SrLaAgSeS2 in Cmcm, hole carriers by HSE06 with spin–orbit coupling -> S at carrier concentration 1e+18 cm⁻³ and T = 300 K 528 uV/K, S at carrier concentration 1e+19 cm⁻³ and T = 300 K 334 uV/K, S at carrier concentration 1e+20 cm⁻³ and T = 300 K 168 uV/K, S at carrier concentration 1e+21 cm⁻³ and T = 300 K 59 uV/K
Ba3Al4O9 in P-1, hole carriers by HSE06 with spin–orbit coupling (remark: The holes are so heavy that they may hop rather than move in bands, which the calculation assumes) -> S at carrier concentration 1e+18 cm⁻³ and T = 300 K 706 uV/K, S at carrier concentration 1e+19 cm⁻³ and T = 300 K 508 uV/K, S at carrier concentration 1e+20 cm⁻³ and T = 300 K 309 uV/K, S at carrier concentration 1e+21 cm⁻³ and T = 300 K 108 uV/K
YBi2O4Br in P4/mmm, electrons by r2SCAN with spin–orbit coupling -> S at carrier concentration 1e+18 cm⁻³ and T = 300 K -344 uV/K, S at carrier concentration 1e+19 cm⁻³ and T = 300 K -161 uV/K, S at carrier concentration 1e+20 cm⁻³ and T = 300 K -46 uV/K
LaY2In3Te6 in C2/m, electrons as charge carriers by r2SCAN with spin–orbit coupling (remark: The undoped crystal's own electrons and holes change the coefficient by 10 μV/K or more up to 10¹⁸ per cm³ at 300 K, up to 10²⁰ at 600 K and up to 10²⁰ at 900 K, and the second set's often at heavier doping and lower temperature too. Those values, of which some even have their sign reversed, hang on the gap, and on giving electrons and holes the same relaxation time. r2SCAN usually makes a gap too narrow. HSE06 gives these bands a gap of 0.28 eV) -> S at carrier concentration 1e+18 cm⁻³ and T = 300 K -257 uV/K, S at carrier concentration 1e+19 cm⁻³ and T = 300 K -383 uV/K, S at carrier concentration 1e+20 cm⁻³ and T = 300 K -203 uV/K, S at carrier concentration 1e+21 cm⁻³ and T = 300 K -56 uV/K
MgSi2B12 in Pnma, electrons as charge carriers by HSE06 with spin–orbit coupling -> S at carrier concentration 1e+18 cm⁻³ and T = 300 K -512 uV/K, S at carrier concentration 1e+19 cm⁻³ and T = 300 K -316 uV/K, S at carrier concentration 1e+20 cm⁻³ and T = 300 K -139 uV/K, S at carrier concentration 1e+21 cm⁻³ and T = 300 K -36 uV/K
MgZn2O3 in Imm2, holes by HSE06 with spin–orbit coupling -> S at carrier concentration 1e+18 cm⁻³ and T = 300 K 619 uV/K, S at carrier concentration 1e+19 cm⁻³ and T = 300 K 422 uV/K, S at carrier concentration 1e+20 cm⁻³ and T = 300 K 237 uV/K, S at carrier concentration 1e+21 cm⁻³ and T = 300 K 110 uV/K
KIO4 in I41/a, electrons by HSE06 with spin–orbit coupling -> S at carrier concentration 1e+18 cm⁻³ and T = 300 K -447 uV/K, S at carrier concentration 1e+19 cm⁻³ and T = 300 K -253 uV/K, S at carrier concentration 1e+20 cm⁻³ and T = 300 K -93 uV/K, S at carrier concentration 1e+21 cm⁻³ and T = 300 K -23 uV/K
Cu2CdSiTeSe3 in Cm, hole carriers by r2SCAN with spin–orbit coupling (remark: The undoped crystal's own electrons and holes change the coefficient by 10 μV/K or more up to 10¹⁸ per cm³ at 600 K and up to 10¹⁹ at 900 K, and the second set's often at heavier doping and lower temperature too. Those values, of which some even have their sign reversed, hang on the gap, and on giving electrons and holes the same relaxation time. r2SCAN usually makes a gap too narrow. HSE06 gives these bands a gap of 1.28 eV) -> S at carrier concentration 1e+18 cm⁻³ and T = 300 K 469 uV/K, S at carrier concentration 1e+19 cm⁻³ and T = 300 K 285 uV/K, S at carrier concentration 1e+20 cm⁻³ and T = 300 K 151 uV/K, S at carrier concentration 1e+21 cm⁻³ and T = 300 K 76 uV/K
monoclinic LaS2, electrons as charge carriers by r2SCAN with spin–orbit coupling (remark: The undoped crystal's own electrons and holes change the coefficient by 10 μV/K or more up to 10¹⁸ per cm³ at 900 K, and the second set's often at heavier doping and lower temperature too. Those values hang on the gap, and on giving electrons and holes the same relaxation time. r2SCAN usually makes a gap too narrow. HSE06 gives these bands a gap of 1.33 eV) -> S at carrier concentration 1e+18 cm⁻³ and T = 300 K -391 uV/K, S at carrier concentration 1e+19 cm⁻³ and T = 300 K -201 uV/K, S at carrier concentration 1e+20 cm⁻³ and T = 300 K -62 uV/K
Ag2CdSiTeSe3 in Cm, electrons as charge carriers by HSE06 with spin–orbit coupling -> S at carrier concentration 1e+18 cm⁻³ and T = 300 K -243 uV/K, S at carrier concentration 1e+19 cm⁻³ and T = 300 K -87 uV/K, S at carrier concentration 1e+20 cm⁻³ and T = 300 K -24 uV/K
PbZrO3 in Pba2, hole carriers by HSE06 with spin–orbit coupling -> S at carrier concentration 1e+18 cm⁻³ and T = 300 K 560 uV/K, S at carrier concentration 1e+19 cm⁻³ and T = 300 K 364 uV/K, S at carrier concentration 1e+20 cm⁻³ and T = 300 K 182 uV/K, S at carrier concentration 1e+21 cm⁻³ and T = 300 K 52 uV/K
MgCdTeSe in R3m, electrons as charge carriers by r2SCAN with spin–orbit coupling -> S at carrier concentration 1e+18 cm⁻³ and T = 300 K -263 uV/K, S at carrier concentration 1e+19 cm⁻³ and T = 300 K -100 uV/K, S at carrier concentration 1e+20 cm⁻³ and T = 300 K -28 uV/K
NZP-type CdZr4(PO4)6, hole carriers by HSE06 with spin–orbit coupling -> S at carrier concentration 1e+18 cm⁻³ and T = 300 K 624 uV/K, S at carrier concentration 1e+19 cm⁻³ and T = 300 K 426 uV/K, S at carrier concentration 1e+20 cm⁻³ and T = 300 K 229 uV/K, S at carrier concentration 1e+21 cm⁻³ and T = 300 K 51 uV/K
ZnInGaSe3S in P1, holes by r2SCAN with spin–orbit coupling -> S at carrier concentration 1e+18 cm⁻³ and T = 300 K 501 uV/K, S at carrier concentration 1e+19 cm⁻³ and T = 300 K 313 uV/K, S at carrier concentration 1e+20 cm⁻³ and T = 300 K 171 uV/K, S at carrier concentration 1e+21 cm⁻³ and T = 300 K 69 uV/K
SrCuSbOSe2 in P21/m, electrons as charge carriers by r2SCAN with spin–orbit coupling (remark: The undoped crystal's own electrons and holes change the coefficient by 10 μV/K or more up to 10¹⁸ per cm³ at 900 K, and the second set's often at heavier doping and lower temperature too. Those values hang on the gap, and on giving electrons and holes the same relaxation time. r2SCAN usually makes a gap too narrow. HSE06 gives these bands a gap of 1.78 eV) -> S at carrier concentration 1e+18 cm⁻³ and T = 300 K -513 uV/K, S at carrier concentration 1e+19 cm⁻³ and T = 300 K -316 uV/K, S at carrier concentration 1e+20 cm⁻³ and T = 300 K -130 uV/K, S at carrier concentration 1e+21 cm⁻³ and T = 300 K -20 uV/K
Y3ScO6 in R-3, hole carriers by HSE06 with spin–orbit coupling (remark: The holes are so heavy that they may hop rather than move in bands, which the calculation assumes) -> S at carrier concentration 1e+18 cm⁻³ and T = 300 K 770 uV/K, S at carrier concentration 1e+19 cm⁻³ and T = 300 K 572 uV/K, S at carrier concentration 1e+20 cm⁻³ and T = 300 K 375 uV/K, S at carrier concentration 1e+21 cm⁻³ and T = 300 K 182 uV/K